Computed values

With ωB97M-V without VV10//ωB97X-D3(BJ), we obtain for gaseous In(SH)3 (name: tris(sulfanyl)indium) (remark: not checked against measurements) a mean static electronic polarisability of 15.6 Å^3.
Calculations on gaseous CF3I (name: trifluoroiodomethane) with ωB97M-V without VV10//ωB97X-D3(BJ) (remark: not checked against measurements) yield a mean static electronic polarisability of 7.52 Å^3.
Calculations on gaseous Mg(O2CH) (name: (formato)magnesium) with ωB97M-V without VV10//ωB97X-D3(BJ) (remark: not checked against measurements) yield a mean static electronic polarisability of 9.85 Å^3.
Calculations on gaseous RuHCl2 (name: dichlorohydridoruthenium) with ωB97M-V without VV10//ωB97X-D3(BJ) (remark: not checked against measurements) yield a mean static electronic polarisability of 10.2 Å^3.
Calculations on gaseous Ge(SH)3 (name: tris(sulfanyl)germanium) with ωB97M-V without VV10//ωB97X-D3(BJ) (remark: not checked against measurements) yield a mean static electronic polarisability of 15.4 Å^3.
With ωB97M-V without VV10//ωB97X-D3(BJ), we obtain for gaseous Pt(CO)3 (name: tricarbonylplatinum) (remark: not checked against measurements) a mean static electronic polarisability of 12.1 Å^3.
Calculations on gaseous MoH2F4 (name: tetrafluorodihydridomolybdenum) with ωB97M-V without VV10//ωB97X-D3(BJ) (remark: not checked against measurements) yield a mean static electronic polarisability of 6.88 Å^3.
Calculations on gaseous Si(NEt2)(OMe)3 (name: (diethylamino)trimethoxysilane) with ωB97M-V without VV10//ωB97X-D3(BJ) (remark: not checked against measurements) yield a mean static electronic polarisability of 19.2 Å^3.
With ωB97M-V without VV10//ωB97X-D3(BJ), we obtain for gaseous WF4Cl2 (name: dichlorotetrafluorotungsten) (remark: not checked against measurements) a mean static electronic polarisability of 11.8 Å^3.
With ωB97M-V without VV10//ωB97X-D3(BJ), we obtain for gaseous MoO2F2 (name: difluorodioxomolybdenum) (remark: not checked against measurements) a mean static electronic polarisability of 6.16 Å^3.
Calculations on gaseous In(Me-amd) (name: (N,N'-dimethylacetamidinato)indium) with ωB97M-V without VV10//ωB97X-D3(BJ) (remark: not checked against measurements) yield a mean static electronic polarisability of 17.1 Å^3.
With ωB97M-V without VV10//ωB97X-D3(BJ), we obtain for gaseous MoCp2F2 (name: bis(cyclopentadienyl)difluoromolybdenum) (remark: not checked against measurements) a mean static electronic polarisability of 20.5 Å^3.
With ωB97M-V without VV10//ωB97X-D3(BJ), we obtain for gaseous GaFCl2 (name: dichlorofluorogallium) (remark: not checked against measurements) a mean static electronic polarisability of 7.93 Å^3.
Calculations on gaseous RuHCl3 (name: trichlorohydridoruthenium) with ωB97M-V without VV10//ωB97X-D3(BJ) (remark: not checked against measurements; a ground state's spin is unsure) yield a mean static electronic polarisability of 12.8 Å^3.
With ωB97M-V without VV10//ωB97X-D3(BJ), we obtain for gaseous Ir(CO)(PMe3) (name: carbonyl(trimethylphosphine)iridium) (remark: not checked against measurements) a mean static electronic polarisability of 19.1 Å^3.
Calculations on gaseous N(OH) (name: hydroxonitrogen) with ωB97M-V without VV10//ωB97X-D3(BJ) (remark: not checked against measurements) yield a mean static electronic polarisability of 2.20 Å^3.
With ωB97M-V without VV10//ωB97X-D3(BJ), we obtain for gaseous Mo(N2) (name: (dinitrogen)molybdenum) (remark: not checked against measurements) a mean static electronic polarisability of 14.7 Å^3.
With ωB97M-V without VV10//ωB97X-D3(BJ), we obtain for gaseous CoH(CO)2 (name: dicarbonylhydridocobalt) (remark: not checked against measurements) a mean static electronic polarisability of 9.35 Å^3.
With ωB97M-V without VV10//ωB97X-D3(BJ), we obtain for gaseous MnCp2 (name: bis(cyclopentadienyl)manganese) (remark: not checked against measurements; a ground state's spin is unsure) a mean static electronic polarisability of 18.4 Å^3.
Calculations on gaseous Cu(acac)(NH3) (name: (acetylacetonato)(ammine)copper) with ωB97M-V without VV10//ωB97X-D3(BJ) (remark: not checked against measurements) yield a mean static electronic polarisability of 16.0 Å^3.
Calculations on gaseous MoCpH2 (name: (cyclopentadienyl)dihydridomolybdenum) with ωB97M-V without VV10//ωB97X-D3(BJ) (remark: not checked against measurements) yield a mean static electronic polarisability of 14.4 Å^3.
With ωB97M-V without VV10//ωB97X-D3(BJ), we obtain for gaseous Te(CF3)2 (name: bis(trifluoromethyl)tellurium) (remark: not checked against measurements) a mean static electronic polarisability of 10.5 Å^3.
With ωB97M-V without VV10//ωB97X-D3(BJ), we obtain for gaseous Ti(O)H (name: hydridooxotitanium) (remark: not checked against measurements) a mean static electronic polarisability of 6.98 Å^3.
Calculations on gaseous Al(MeCp)Me (name: methyl(methylcyclopentadienyl)aluminium) with ωB97M-V without VV10//ωB97X-D3(BJ) (remark: not checked against measurements) yield a mean static electronic polarisability of 17.8 Å^3.
With ωB97M-V without VV10//ωB97X-D3(BJ), we obtain for gaseous LuOCl (name: chlorooxolutetium) (remark: not checked against measurements) a mean static electronic polarisability of 7.67 Å^3.
Calculations on gaseous MgCp(SH) (name: (cyclopentadienyl)(sulfanyl)magnesium) with ωB97M-V without VV10//ωB97X-D3(BJ) (remark: not checked against measurements) yield a mean static electronic polarisability of 14.5 Å^3.
Calculations on gaseous ZrS2 (name: zirconium disulfide) with ωB97M-V without VV10//ωB97X-D3(BJ) (remark: not checked against measurements) yield a mean static electronic polarisability of 13.4 Å^3.
Calculations on gaseous GeMe3(O2CH) (name: (formato)trimethylgermane) with ωB97M-V without VV10//ωB97X-D3(BJ) (remark: not checked against measurements) yield a mean static electronic polarisability of 12.8 Å^3.
With ωB97M-V without VV10//ωB97X-D3(BJ), we obtain for gaseous SnCl3(NHMe) (name: trichloro(methylamido)tin) (remark: not checked against measurements) a mean static electronic polarisability of 14.9 Å^3.
With ωB97M-V without VV10//ωB97X-D3(BJ), we obtain for gaseous TiCl2(OMe)2 (name: dichlorodimethoxotitanium) (remark: not checked against measurements) a mean static electronic polarisability of 15.3 Å^3.
Calculations on gaseous Al(EtCp)Me (name: (ethylcyclopentadienyl)(methyl)aluminium) with ωB97M-V without VV10//ωB97X-D3(BJ) (remark: not checked against measurements) yield a mean static electronic polarisability of 19.7 Å^3.
With ωB97M-V without VV10//ωB97X-D3(BJ), we obtain for gaseous TaBr2 (name: tantalum dibromide) (remark: not checked against measurements; a ground state's spin is unsure) a mean static electronic polarisability of 13.4 Å^3.